First-principles data

- PtPdCu6 (P4/mmm), neutral Pd-on-Pt antisite, 32-atom cell: HISS density of states N(E) averaged over approximately E_F ± 0.4 eV 0.217 states/eV per atom
- YSc₂GaN (P4/mmm), Y_Sc⁰, 30-atom cell: DFT-LDA density of states N(E) averaged over approximately E_F ± 0.4 eV 0.445 states/eV per atom